First-principles data

| Crystal | Case | Theory | Remark | Result |
|---|---|---|---|---|
| AlAs (F-43m) with Si on 1.56% of the Al sites (3.4×10²⁰ cm⁻³) | periodic array of neutral dopants, at the undoped r2SCAN lattice | r2SCAN meta-GGA | not checked against measurements | spin-orbit correction to the Fermi energy measured from the conduction band minimum of the undoped host with rigid bands at the same electron density 0.000 eV |
| wurtzite CdS (P6₃mc) in which 1.39% of the S sites hold Cl, a dopant density of 2.8×10²⁰ cm⁻³ | periodically repeated neutral impurities, r2SCAN+rVV10 lattice of the pure host | r2SCAN meta-GGA | not checked against measurements | spin-orbit correction to the Fermi energy measured from the conduction band minimum of the undoped host with rigid bands at the same electron density -0.001 eV |
| sodium-doped ZnTe (F-43m) with a dopant concentration of 5.6×10²⁰ atoms/cm³ (3.12% of the zinc replaced) | periodically repeated neutral impurities, r2SCAN+rVV10 lattice of the pure host | r2SCAN meta-GGA | not checked against measurements | SOC correction to EV − EF in a rigid-band model of the pristine host at equal hole density 0.132 eV |
| tin-doped GaSb (F-43m) with a dopant concentration of 5.5×10²⁰ atoms/cm³ (3.12% of the gallium replaced) | periodically repeated neutral impurities, r2SCAN+rVV10 lattice of the pure host | r2SCAN meta-GGA | not checked against measurements | spin-orbit correction to the Fermi energy measured from the conduction band minimum of the undoped host with rigid bands at the same electron density -0.003 eV |
| BP (F-43m) with S on 3.12% of the P sites (1.3×10²¹ cm⁻³) | periodic array of neutral dopants, at the undoped r2SCAN lattice | r2SCAN meta-GGA | not checked against measurements | spin-orbit correction to the Fermi energy measured from the conduction band minimum of the undoped host with rigid bands at the same electron density 0.000 eV |
| wurtzite CdS (P63mc) with Al on 1.39% of the Cd sites (2.8×10²⁰ cm⁻³) | periodic array of neutral dopants, at the undoped r2SCAN+rVV10 lattice | r2SCAN meta-GGA | not checked against measurements | spin-orbit correction to the Fermi energy measured from the conduction band minimum of the undoped host with rigid bands at the same electron density -0.001 eV |